{"compound": "4H-SiC", "space_group": "P63mc", "system": "B on C's site next to Si on C's site, 4H polytype, charge 0, spin 1/2, on the quasi-cubic site of C and the quasi-cubic site of C, about C1 symmetry, nucleus: Si with 3 C at 1.87 to 1.88 Å and 1 Si at 2.20 Å, 4.91 Å from the atom with the most spin", "method": "r2SCAN on HSE06 geometries", "net spin within the atom's Voronoi cell [electrons]": 0.058}
{"compound": "m-HfO2", "system": "W-on-Hf substitution complexed with a Sr-on-Hf substitution, charge -2, spin 1, about C1 symmetry, nucleus: Hf with 7 O at 2.04 to 2.24 Å, 3.39 Å from the atom with the most spin", "method": "PBEsol on HSE06 geometries", "net spin within the atom's Voronoi cell [electrons]": 0.012}
{"compound": "Si", "system": "interstitial Na atom complexed with Pt at a substitutional site, charge 0, spin 1/2, about C1 symmetry, nucleus: Si with 4 Si at 2.33 to 2.36 Å, 3.96 Å from the atom with the most spin", "method": "DD-PBE0 on HSE06 geometries", "remark": "the ground state is unsure", "net spin within the atom's Voronoi cell [electrons]": 0.033}